1. MoSnZrSe$_6$ (P-31c): rev-vdW-DF2 crystal density 5.948 g/cm3, nearest-neighbor distance averaged over all atoms 2.606 Å, cell parameter a 6.588 Å, c-axis lattice parameter 11.58 Å, average nearest-neighbor distance around Sn (CN = 6) 2.807 Å, average nearest-neighbor distance around Mo (CN = 6) 2.565 Å
2. Cd$_2$ZnBeSeTe$_3$ (Cm): HSE06 crystal density 5.510 g/cm3, nearest-neighbor distance averaged over all atoms 2.532 Å, cell parameter a 15.97 Å, lattice constant b 4.318 Å, c-axis lattice parameter 7.535 Å, conventional unit cell angle β 118.0 deg